CuHfVO5 (C2/m) | DFT-r2SCAN | theoretical density: 5.57 g cm⁻³ | energy relative to the most stable decomposition products: 69 meV/atom | atomization energy per atom: 6.20 eV atom⁻¹